Calculated properties

[r2SCAN with semicore states] low-density amorphous structure of InGaZnO4 at 5.53 grams per cubic centimetre, Ga atom (bonded to 4 O at 1.80 to 1.96 Å), quenched sample no. 3, free of defects (remark: such values missed their lab check; a learned potential made the glass): gallium-71 quadrupolar coupling C_Q = 19.5 MHz